{"formula": "zinc-blende Ge0.5Si0.5", "case": "Ta interstitial defect (Ta_i)", "xc": "DD-RSH-CAM", "distance between Ta and its nearest neighbor Si in the +2 charge state [angstrom]": 2.44, "distance between Ta and its nearest neighbor Si in the +1 charge state [angstrom]": 2.44, "distance between Ta and its nearest neighbor Si in the 0 charge state [angstrom]": 2.43, "distance between Ta and its nearest neighbor Si in the -1 charge state [angstrom]": 2.43}
{"formula": "Si-I", "case": "Ta interstitial defect (Ta_i)", "xc": "HSE06", "distance between Ta and its nearest neighbor Si in the +2 charge state [angstrom]": 2.50, "distance between Ta and its nearest neighbor Si in the +1 charge state [angstrom]": 2.43, "distance between Ta and its nearest neighbor Si in the 0 charge state [angstrom]": 2.42, "distance between Ta and its nearest neighbor Si in the -1 charge state [angstrom]": 2.42}
{"formula": "ordered Ge0.25Si0.75", "sg": "P-4m2", "case": "Ta interstitial defect (Ta_i), chemically ordered alloy", "xc": "HSE06", "distance between Ta and its nearest neighbor Si in the +2 charge state [angstrom]": 2.49, "distance between Ta and its nearest neighbor Si in the +1 charge state [angstrom]": 2.45, "distance between Ta and its nearest neighbor Si in the 0 charge state [angstrom]": 2.44}